Simulation summary

Crystal, Symmetry, Case, Method, Remark, Result
CoTa5, P4/mmm, -, HSE06, -, mean atomic volume 16.7 Å³ per atom
ordered In0.2Ga0.6Al0.2N, R3m, (0001) in-plane biaxial strain of +0.8%, r2SCAN, -, strain energy per atom 1.910 meV/atom; mean in-plane stress σ_∥ (positive = tensile) 3.151 GPa
AlSrO3, Pm-3m, -, CHGNet 0.3.0 (machine-learned potential), without LO-TO splitting, highest phonon wavenumber at q = 0 (without LO–TO splitting) 576 cm-1
W2TaSi6, Fmmm, -, rMS-RPBEl, doubtful: it includes the strain energy of another functional's geometry, enthalpy of formation -0.34 eV per atom
AuYGe, P63mc, -, LDA, -, D(E) averaged from about 0.2 eV below to about 0.2 eV above E_F 0.243 states/eV per atom
SnK2SeTe, P21/m, -, PBEsol, -, harmonic mean of the directional hole effective masses 0.383 m_e; Hill-averaged shear modulus G_H 7.04 GPa; E_VRH 18.29 GPa; Hill-averaged Poisson ratio 0.298; longitudinal sound velocity v_l (polycrystalline) 2.643 km/s; polycrystalline transverse sound velocity 1.417 km/s
ordered KMg0.5Zn0.5F3, Fm-3m, -, r2SCAN, -, enthalpy of formation -3.20 eV per atom
IrPtLaGe2, I-4m2, -, r2SCAN, -, D(E) averaged from about 0.2 eV below to about 0.2 eV above E_F 0.703 states/eV per atom; Drude plasma energy ħω_p averaged over directions 3.360 eV; Drude plasma frequency for light polarized in the basal plane 3.093 eV; free-carrier plasma energy in the c direction 3.838 eV; ⟨ρλ⟩ (orientational average) 16.64 10⁻¹⁶ Ω m²; (ρλ)_ab 17.01 10⁻¹⁶ Ω m²
V2BiInO8, I-4m2, -, r2SCAN, -, calculated E_g 2.48 eV
SnAgBaNaTeS3, P1, -, HSE06, -, calculated E_g 2.19 eV
AgCa2Sb, Fm-3m, -, PET-MAD-S 1.6 (machine-learned potential), -, mean atomic volume 26.8 Å³ per atom
InIrLi2, F-43m, -, HSE06, -, calculated E_g 0.00 eV